Compound & Space group & System & Functional & Remark & Result \\
\hline
ordered In$_{0.125}$Al$_{0.875}$N & #8 & Fe interstitial, atomically ordered alloy & DFT-HSE06 & a lower state may be missing; less sure for a partly filled d or f shell; the host's gap may be too narrow; this method missed its lab check & ε(3+/2+) − E$_{v}$ 0.50 eV; E$_{c}$ − ε(3+/2+) 4.05 eV; ε(2+/+) − E$_{v}$ 2.10 eV; E$_{c}$ − ε(2+/+) 2.45 eV; ε(+/0) − E$_{v}$ 3.73 eV; E$_{c}$ − ε(+/0) 0.82 eV \\
single Al adatom on a freestanding 1T-PtS$_{2}$ monolayer & - & - & r2SCAN+rVV10 & the same atoms are lower as another defect; such values missed their lab check & ε(2+/+) − E$_{v}$ -0.39 eV; E$_{c}$ − ε(2+/+) 2.45 eV; ε(+2/+1) vs. vacuum -7.07 eV; ε(+/0) − E$_{v}$ 0.92 eV; E$_{c}$ − ε(+/0) 1.14 eV; ε(+1/0) vs. vacuum -5.76 eV \\